r2SCAN molecular dynamics gives a primary Te recoil in Sb2Te3 (antimony telluride) (tetradymite-type host, struck atom bonded to 6 Sb, 140-atom supercell, 0 K, lattice from r2SCAN+rVV10, kick about 3° from [11-20], 45° from a neighbour bond, straight-line path 0.2 Å from the Te atom 4.3 Å ahead) (remark: not checked against measurements; may depend on the cell's size, as an interstitial ended nearer an image of its vacancy; from the kinematics of one head-on collision with a free atom) a minimum H ion energy to give the threshold recoil (for any lasting damage) of 694 eV, a minimum He ion energy to give the threshold recoil (for any lasting damage) of 183 eV, a minimum B ion energy to give the threshold recoil (for any lasting damage) of 75.0 eV, a minimum F ion energy to give the threshold recoil (for any lasting damage) of 47.9 eV, a minimum Ar ion energy to give the threshold recoil (for any lasting damage) of 29.7 eV and a minimum As ion energy to give the threshold recoil (for any lasting damage) of 23.2 eV. HSE06 on r2SCAN geometries gives an H atom (neighbours Zn at 1.68 Å (which has 3 O), Zn at 1.68 Å (3 O); nearest O at 2.87 and 2.94 Å) at an O vacancy holding one H (charge 0; as H on metal; the missing O was bonded to 1 In and 2 Zn; nearest metals Zn at 1.6 Å, Zn at 2.0 Å, In at 2.1 Å, Zn at 3.8 Å and In at 4.0 Å) in low-density amorphous structure of InGaZnO4 at 5.24 grams per cubic centimetre (remark: a learned potential made the glass; it may ionize in a larger cell; this form is never the stable one in HSE06) a net s spin on the atom (in its PAW sphere) of 0.025 electrons.